Simulation summary

Q: What does r2SCAN give for FeSiB [No. 12]?
A: The lowest formation energy of an A_B + B_A antisite defect pair is 1.69 eV.

Q: What does r2SCAN+rVV10 give for ordered ZnSnAs1.5P0.5 (100) [No. 5] (remark: may be polar)?
A: The E_surf is 1.09 J/m2.